Computed values

OH-terminated amorphous SiO2 (4.1 OH nm⁻²), band of the symmetric N-C stretch of CH3 bonded to N (one mode per cell) at the reacting site after the step O-H* + O-Hf(C5H5)(NMe2)2* → (O)2Hf(C5H5)(NMe2)* + HNMe2 (earlier: HfCp(NMe2)3 binds at O-H and loses NMe2 as HNMe2), 1.5 nm² surface cell; rev-vdW-DF2 (remark: one small patch, and a learned potential made the glass; the product may have lower forms); mean length of the stretching bonds 1.472 Å